crystal & symmetry & system & functional & remark & result \\
\hline
the Σ17 (223)[1-10] symmetric tilt grain boundary in diamond-cubic C & - & - & r2SCAN & not checked against measurements; a lower structure may exist & ideal work of separation referenced to relaxed pristine surfaces 8.16 J/m2 \\
Gd-doped zinc-blende Al$_{0.83}$Sc$_{0.17}$N (16.7% of cations replaced) & - & zero stress, one Al$_{32}$Sc$_{8}$Gd$_{8}$N$_{48}$ special quasirandom structure (SQS) & r2SCAN & not checked against measurements & ΔE vs. wurtzite (B4) 97.8 meV per formula unit \\
[Ce(HO$_{2}$)$_{3}$(H$_{2}$O)$_{3}$] dissolved in water & - & roughly tricapped trigonal prismatic, doublet, ligand bound by 3 O and 3 OH, protonated at coordinated O ×3; ligand, in any protonation state: peroxide & B3LYP-D4/C-PCM with no outer waters & - & largest harmonic wavenumber 3844 cm^-1 \\
a 4-atom Al cluster on bare Ge(100), with buckled dimers (p(2×2)) & - & lowest form found, unreacted with the surface & PBEsol & the same calculation in r2SCAN+rVV10 missed its lab check; may include a change of the surface itself & single-atom removal energy, referenced to an isolated adatom on the surface 0.43 eV \\
gas-phase reaction RhCp(CO)(SMe2) → RhCp(CO) + Me2S & - & - & PBE0-D3(BJ) & - & Rh-S bond distance to the departing ligand in the reactant complex 2.266 Å; total Mayer-Wiberg bond order to the leaving ligand 0.54; relaxed force constant (1/compliance constant) of the scissile bond 161 N/m; QTAIM charge of the leaving ligand in the reactant 0.17 e; electronic dissociation energy to frozen fragments 189 kJ mol⁻¹ \\
zincblende SiGe & - & point defect Nb$_{Si}$, chemically ordered alloy, total spin moment of 1 μ_B in the 0 charge state and 2 μ_B in the -1 charge state & DD-r²SCAN & such values missed their lab check & energy released on relaxing charge state 0 from the equilibrium geometry of charge state -1 to its own 0.03 eV; HR factor, q = 0, starting at the q = -1 geometry 1.5; ħω_eff, charge state q = 0, along the 0/-1 configuration coordinate 20 meV; energy released on relaxing charge state -1 from the equilibrium geometry of charge state 0 to its own 0.03 eV; HR factor, q = -1, starting at the q = 0 geometry 1.6; ħω_eff, charge state q = -1, along the 0/-1 configuration coordinate 20 meV \\
S on Se's site in free-standing monolayer MoSSe (Janus 2H) & - & - & rev-vdW-DF2 & not checked against measurements & formation energy when neutral (from α-S and solid Se) -0.47 eV \\
gas-phase dissociative electron attachment e⁻ + HSCH2CH2SH → CH2CH2SH⁻ (as loosely held pieces) + SH & - & parent molecule: 1,2-ethanedithiol & ωB97M-V//ωB97X-D3(BJ) & not checked against measurements & thermochemical threshold at 0 K 1.09 eV \\
porous OSG (SiCOH) with CH3/Si = 2/3 (Si$_{27}$C$_{18}$O$_{45}$H$_{54}$ cell) & - & reaction Si-CH3 + NH3 → Si-NH2 + CH4 of one molecule with one Si-CH3 bond, scission of one 1.84 Å bond chosen for its low-lying transition state, with 3 O and 1 C around the attacked silicon and 3 H and 1 Si around the leaving carbon, whose other bonds lie 109°, 112° and 112° from it & PBE0-D3(BJ) on r²SCAN+rVV10 geometries & the glass is a bond-switching model & theoretical band gap at Γ of the host cell before the molecule is added 7.82 eV; theoretical Γ-point band gap of the supercell in the pre-reaction complex 6.61 eV; theoretical HOMO–LUMO gap of the transition-state cell at Γ 5.53 eV; theoretical Γ-point electronic gap of the cell in the reaction's final state 6.73 eV \\
an O vacancy in amorphous In-Ga-Zn oxide (In:Ga:Zn = 3:1:2) & - & mean over 3 sites with 3 In around the O site, Fermi level at the conduction band minimum, against ½O2 & HSE06 & a learned potential made the glass; not checked against measurements; some of its traps are shallow in r2SCAN, and may ionise in a larger cell & ΔE$_{f}$ (charge 0) 3.43 eV \\
pair of neutral Be and Pb atoms in vacuum & - & lowest-energy electronic solution found & scalar-relativistic r²SCAN & - & energy of the next electron configuration found above the lowest at 1.2 Å separation 0.31 eV; energy of the next electron configuration found above the lowest at 1.3 Å separation 0.18 eV; energy of the next electron configuration found above the lowest at 1.4 Å separation 0.04 eV; energy of the next electron configuration found above the lowest at 1.5 Å separation 0.31 eV; energy of the next electron configuration found above the lowest at 1.6 Å separation 0.59 eV; energy of the next electron configuration found above the lowest at 2 Å separation 0.99 eV \\
the (20-23)[1-210] symmetric tilt grain boundary in hcp Zr & - & - & r2SCAN & not checked against measurements & bulk cleavage energy on the grain boundary planes 3.54 J/m2 \\
gas-phase oxidative addition of HCl to RhCl(PF3) to form RhHCl2(PF3) & - & - & ωB97X-D3(BJ) & - & partial charge on the product's rhodium atom (Hirshfeld scheme) 0.35 e \\
individual He atom on a defect-free, free-standing trigonal prismatic (1H) WSe$_{2}$ monolayer & - & in its well within the opening & HSE06-D3(BJ) on r²SCAN+rVV10 geometries & - & size of the largest atomic moment that opposes the main one (in its PAW sphere) 0.68 μB; size of the largest atomic moment (in its PAW sphere) 0.68 μB; theoretical HOMO–LUMO gap at the Γ point in a periodic sheet of 81 atoms 1.49 eV \\
monoclinic HfO2 & P21/c & interstitial O, net spin 1 μB at charge -1 and 0 μB at charge -2 & HSE06 & one charge is never the lowest (negative U) & double acceptor level (1-/2-) above E$_{v}$ 2.11 eV; double acceptor level (1-/2-) below E$_{c}$ 3.61 eV \\
an O vacancy holding one H in amorphous In-Ga-Zn oxide (In:Ga:Zn = 1:4:1) & - & mean over 6 sites with 1 In + 2 Ga around the site, Fermi level at the conduction band minimum, against ½O2 and ½H2 & HSE06 & a learned potential made the glass; not checked against measurements; some of its traps are shallow in r2SCAN, and may ionise in a larger cell & ΔE$_{f}$ (charge -1) 4.76 eV \\